Computed values

[HSE06] arsenic triselenide (C2/m), Zn_i, using elemental reference phases for the atomic chemical potentials (remark: a lower state may be missing; not checked against measurements): energy of defect formation with the Fermi level at the gap centre = -0.18 eV, lowest-formation-energy charge state at midgap = 0.00 e, defect formation energy of the +2 charge state for E_F at the valence band edge = -1.12 eV, defect formation energy of the 0 charge state for E_F at the valence band edge = -0.18 eV
[rev-vdW-DF2 with HSE06 band edges] cubic lanthanum oxide, Li_i, using elemental reference phases for the atomic chemical potentials (remark: a lower state may be missing; not checked against measurements): energy of defect formation with the Fermi level at the gap centre = -1.05 eV, lowest-formation-energy charge state at midgap = 1 e
[r2SCAN with HSE06 band edges] carbon (Fd-3m), Ce_C, using elemental reference phases for the atomic chemical potentials (remark: not converged with the cell's size; not checked against measurements): energy of defect formation with the Fermi level at the gap centre = 17.54 eV, lowest-formation-energy charge state at midgap = 0.00 e
[HSE06] monoclinic hafnium oxide, Mg_i, using elemental reference phases for the atomic chemical potentials (remark: a lower state may be missing; not checked against measurements): energy of defect formation with the Fermi level at the gap centre = -0.09 eV, lowest-formation-energy charge state at midgap = 2 e, defect formation energy of the +2 charge state for E_F at the valence band edge = -5.77 eV, defect formation energy of the +1 charge state for E_F at the valence band edge = -0.62 eV, defect formation energy of the 0 charge state for E_F at the valence band edge = 4.55 eV
[rev-vdW-DF2 with HSE06 band edges] zinc-blende GeSi, Bi_Si, using elemental reference phases for the atomic chemical potentials (remark: not checked against measurements): energy of defect formation with the Fermi level at the gap centre = 1.42 eV, lowest-formation-energy charge state at midgap = 1 e
[HSE06] BN (F-43m), Be on B's site, with the pure elements as reservoirs (remark: not checked against measurements): energy of defect formation with the Fermi level at the gap centre = 0.49 eV, lowest-formation-energy charge state at midgap = -1 e, defect formation energy of the 0 charge state for E_F at the valence band edge = 2.91 eV, defect formation energy of the -1 charge state for E_F at the valence band edge = 3.38 eV
[r2SCAN with HSE06 band edges] ferroelectric lithium niobate (R3c), Mg_Li, using elemental reference phases for the atomic chemical potentials (remark: not checked against measurements): energy of defect formation with the Fermi level at the gap centre = -2.11 eV, lowest-formation-energy charge state at midgap = 1 e
[HSE06] corundum (alumina), Pd_i, using elemental reference phases for the atomic chemical potentials (remark: a lower state may be missing; a hybrid suits this metal reservoir poorly; not checked against measurements): energy of defect formation with the Fermi level at the gap centre = 9.04 eV, lowest-formation-energy charge state at midgap = 1 e, defect formation energy of the +2 charge state for E_F at the valence band edge = 1.54 eV, defect formation energy of the +1 charge state for E_F at the valence band edge = 4.99 eV, defect formation energy of the 0 charge state for E_F at the valence band edge = 9.17 eV, defect formation energy of the -2 charge state for E_F at the valence band edge = 23.04 eV
[r2SCAN with HSE06 band edges] FeSi-type RuSi (P213), interstitial As, with the pure elements as reservoirs (remark: an unsure finite-size correction; not converged with the cell's size; a lower state may be missing; the guest may have taken a host atom's site; not checked against measurements): energy of defect formation with the Fermi level at the gap centre = 6.61 eV, lowest-formation-energy charge state at midgap = 1 e
[rev-vdW-DF2 with HSE06 band edges] CuAu-ordered AlGaAs2, Se_As, atomically ordered alloy, each species in equilibrium with its pure elemental phase (remark: not checked against measurements): energy of defect formation with the Fermi level at the gap centre = -0.18 eV, lowest-formation-energy charge state at midgap = 1 e
[HSE06] gallium nitride, As_Ga, using elemental reference phases for the atomic chemical potentials (remark: not checked against measurements): energy of defect formation with the Fermi level at the gap centre = 2.25 eV, lowest-formation-energy charge state at midgap = 2 e, defect formation energy of the +2 charge state for E_F at the valence band edge = -0.96 eV
[HSE06] Al7ScN8 (Cm), Sn_Al, ordered-alloy cell, site 2a, N coordination number 4, mean distance to these N atoms 1.91 Å, with elemental reference states as the atomic chemical potentials (remark: not checked against measurements): energy of defect formation with the Fermi level at the gap centre = 3.86 eV, lowest-formation-energy charge state at midgap = 1 e, defect formation energy of the +1 charge state for E_F at the valence band edge = 1.17 eV, defect formation energy of the -1 charge state for E_F at the valence band edge = 9.52 eV, defect formation energy of the -2 charge state for E_F at the valence band edge = 14.72 eV
[r2SCAN with HSE06 band edges] aluminum nitride, Co_Al, using elemental reference phases for the atomic chemical potentials (remark: not checked against measurements): energy of defect formation with the Fermi level at the gap centre = 4.39 eV, lowest-formation-energy charge state at midgap = -1 e
[rev-vdW-DF2 with HSE06 band edges] c-indium oxide, H_O, using elemental reference phases for the atomic chemical potentials (remark: not checked against measurements): energy of defect formation with the Fermi level at the gap centre = 2.13 eV, lowest-formation-energy charge state at midgap = 1 e
[HSE06] AlIn3As4 (P-43m), Zr_Al, atomically ordered alloy, each species in equilibrium with its pure elemental phase (remark: a hybrid suits this metal reservoir poorly; not checked against measurements): energy of defect formation with the Fermi level at the gap centre = 0.11 eV, lowest-formation-energy charge state at midgap = 1 e, defect formation energy of the +1 charge state for E_F at the valence band edge = -0.41 eV
[r2SCAN with HSE06 band edges] zircon (ZrSiO4), La_Si, using elemental reference phases for the atomic chemical potentials (remark: not converged with the cell's size; not checked against measurements): energy of defect formation with the Fermi level at the gap centre = 4.39 eV, lowest-formation-energy charge state at midgap = -1 e
[HSE06] indium antimonide, Te_Sb, using elemental reference phases for the atomic chemical potentials (remark: an unsure finite-size correction; not checked against measurements): energy of defect formation with the Fermi level at the gap centre = -0.51 eV, lowest-formation-energy charge state at midgap = 1 e, defect formation energy of the +1 charge state for E_F at the valence band edge = -0.69 eV
[rev-vdW-DF2 with HSE06 band edges] silicon, Al_Si, using elemental reference phases for the atomic chemical potentials (remark: not checked against measurements): energy of defect formation with the Fermi level at the gap centre = 0.76 eV, lowest-formation-energy charge state at midgap = -1 e
[HSE06] germanium, Ti_Ge, using elemental reference phases for the atomic chemical potentials (remark: an unsure finite-size correction; a hybrid suits this metal reservoir poorly; not checked against measurements): energy of defect formation with the Fermi level at the gap centre = 1.53 eV, lowest-formation-energy charge state at midgap = 0.00 e, defect formation energy of the 0 charge state for E_F at the valence band edge = 1.53 eV
[r2SCAN with HSE06 band edges] gallium arsenide, B_i, using elemental reference phases for the atomic chemical potentials (remark: a lower state may be missing; not checked against measurements): energy of defect formation with the Fermi level at the gap centre = 4.06 eV, lowest-formation-energy charge state at midgap = 1 e
[r2SCAN with HSE06 band edges] alpha-aluminum fluoride (R-3c), Zn_Al, using elemental reference phases for the atomic chemical potentials (remark: not checked against measurements): energy of defect formation with the Fermi level at the gap centre = 5.91 eV, lowest-formation-energy charge state at midgap = -1 e
[HSE06] gallium phosphide, Ru_i, using elemental reference phases for the atomic chemical potentials (remark: a lower state may be missing; a hybrid suits this metal reservoir poorly; not checked against measurements): energy of defect formation with the Fermi level at the gap centre = 2.68 eV, lowest-formation-energy charge state at midgap = 0.00 e, defect formation energy of the +2 charge state for E_F at the valence band edge = 1.26 eV, defect formation energy of the +1 charge state for E_F at the valence band edge = 1.73 eV, defect formation energy of the 0 charge state for E_F at the valence band edge = 2.68 eV, defect formation energy of the -2 charge state for E_F at the valence band edge = 6.59 eV
[r2SCAN+rVV10 with HSE06 band edges] 2H-WS2 (P63/mmc), interstitial Ru, with the pure elements as reservoirs (remark: a lower state may be missing; not checked against measurements): energy of defect formation with the Fermi level at the gap centre = 3.25 eV, lowest-formation-energy charge state at midgap = 0.00 e
[HSE06] cubic Y2O3 (Ia-3), interstitial Al, with the pure elements as reservoirs (remark: a lower state may be missing; not checked against measurements): energy of defect formation with the Fermi level at the gap centre = -0.79 eV, lowest-formation-energy charge state at midgap = 3 e, defect formation energy of the +3 charge state for E_F at the valence band edge = -9.27 eV, defect formation energy of the +2 charge state for E_F at the valence band edge = -5.00 eV, defect formation energy of the +1 charge state for E_F at the valence band edge = -0.25 eV, defect formation energy of the 0 charge state for E_F at the valence band edge = 4.53 eV
[rev-vdW-DF2 with HSE06 band edges] rutile tin dioxide (P42/mnm), Ir_Sn, using elemental reference phases for the atomic chemical potentials (remark: not checked against measurements): energy of defect formation with the Fermi level at the gap centre = 2.44 eV, lowest-formation-energy charge state at midgap = 1 e
[rev-vdW-DF2 with HSE06 band edges] 2H-tungsten diselenide, Al_i, using elemental reference phases for the atomic chemical potentials (remark: a lower state may be missing; not checked against measurements): energy of defect formation with the Fermi level at the gap centre = 2.07 eV, lowest-formation-energy charge state at midgap = 1 e
[rev-vdW-DF2 with HSE06 band edges] tetragonal perovskite barium titanate, Na_Ba, using elemental reference phases for the atomic chemical potentials (remark: the perfect host is probably unstable at 0 K; not checked against measurements): energy of defect formation with the Fermi level at the gap centre = 3.87 eV, lowest-formation-energy charge state at midgap = -1 e
[HSE06] Al7InN8 (Cm), Zr_In, atomically ordered alloy, each species in equilibrium with its pure elemental phase (remark: a lower state may be missing; a hybrid suits this metal reservoir poorly; not checked against measurements): energy of defect formation with the Fermi level at the gap centre = -3.26 eV, lowest-formation-energy charge state at midgap = 1 e, defect formation energy of the +1 charge state for E_F at the valence band edge = -5.53 eV
[rev-vdW-DF2 with HSE06 band edges] rutile titanium dioxide (P42/mnm), P_Ti, using elemental reference phases for the atomic chemical potentials (remark: not checked against measurements): energy of defect formation with the Fermi level at the gap centre = 3.69 eV, lowest-formation-energy charge state at midgap = 1 e
[HSE06] GeSi3 (P-4m2), Mo on Ge's site, an ordered alloy, with the pure elements as reservoirs (remark: a hybrid suits this metal reservoir poorly; not checked against measurements): energy of defect formation with the Fermi level at the gap centre = 2.91 eV, lowest-formation-energy charge state at midgap = 0.00 e, defect formation energy of the 0 charge state for E_F at the valence band edge = 2.91 eV, defect formation energy of the -1 charge state for E_F at the valence band edge = 3.83 eV
[HSE06] indium nitride, Mg_i, using elemental reference phases for the atomic chemical potentials (remark: an unsure finite-size correction; a lower state may be missing; not checked against measurements): energy of defect formation with the Fermi level at the gap centre = -1.00 eV, lowest-formation-energy charge state at midgap = 2 e, defect formation energy of the +2 charge state for E_F at the valence band edge = -1.68 eV
[r2SCAN with HSE06 band edges] monoclinic gallium oxide, F_O, 4i lattice site bonded to 3 Ga, mean bond length 1.91 Å, formation energies referenced to the elements in their standard phases (remark: not checked against measurements): energy of defect formation with the Fermi level at the gap centre = -1.42 eV, lowest-formation-energy charge state at midgap = 1 e